Simulation summary

crystal, system, functional, remark, result
CH₃C(C)O(ads) → CH₂C(C)O(ads) + H(ads) on the Mo(321) surface, -, r²SCAN+rVV10//rev-vdW-DF2, the same calculation in rev-vdW-DF2 missed its lab check, reaction barrier measured from the adsorbed reactant 0.61 eV
reaction Ru(CH2CHCHCH2)(PhEt)* → Ru(cyclo[C(CHCH3)CHCHCHCHCH])(CH2CHCHCH2)* + H* on Ru(0001) precovered with 10.1 H per nm², "1.59 nm² cell, PhEt: ethylbenzene", r²SCAN+rVV10//rev-vdW-DF2, the same calculation in rev-vdW-DF2 missed its lab check on clean surfaces' barriers; the search may have missed a lower arrangement of the layer, reaction barrier measured from the adsorbed reactant 0.44 eV; transition-state energy referenced to the vapor-phase reactant -2.85 eV; ΔETS relative to the clean surface (gas-phase reference for both) 0.60 eV